DFT results

r²SCAN+rVV10 gives tetragonal CoTe₄Y₅ in I4/m, tetragonal a m_e* (∥ ab) of 1.5 m_0 and a m_e* along c of 1.3 m_0.
r²SCAN+rVV10 gives triclinic C₁₀H₈Cl₂CuN₂ in P1̄, triclinic an electron effective mass m* along a direction tilted 19° from the reciprocal axis b* of 5.2 m_0 and an electron m* at 12° relative to [11̄1] of 15 m_0.
r²SCAN+U+rVV10 predicts that FeSeCl7 in P1 has an electron m* at 17° relative to [110] of 8.9 m_0, an electron effective mass at 27° from the normal to the bc plane of 12 m_0 and an electron m* at 10° relative to [11̄1] of 17 m_0.
r²SCAN+rVV10 predicts that Ba2GeSe5 in P21/c has an electron effective mass along b of 0.50 m_0, a m_e* along a of 0.57 m_0 and an out-of-plane (⊥ ab) electron effective mass m* of 6.1 m_0.
r²SCAN+rVV10 gives Na2BaSiS4 in I-42m a m_e* (∥ ab) of 0.55 m_0 and a m_e* along c of 0.40 m_0.
r2SCAN gives γ-SnF2 in P41212 a m_e* (∥ ab) of 0.70 m_0 and a m_e* along c of 0.75 m_0.
r²SCAN+rVV10 predicts that CsLiHgTe2 in I-4m2 has a m_e* (∥ ab) of 0.18 m_0 and a m_e* along c of 0.15 m_0.
r²SCAN+rVV10 predicts that C26H36NiO4P2 in P-1 has an electron m* at 9° relative to [101̄] of 2.7 m_0, an electron m* at 3° relative to [101] of 3.9 m_0 and an electron effective mass m* along a direction tilted 5° from the reciprocal axis b* of 20 m_0.